Calculations on cyclo[C(CH₃)(SiCl)CHCHCHCH](ads) on HfSi(210) (Si-terminated, axis convention b < c < a) with rev-vdW-DF2 (remark: some starts fell apart, so it may be short-lived) yield an internal Si-Cl bond length of the adsorbate of 2.42 angstrom.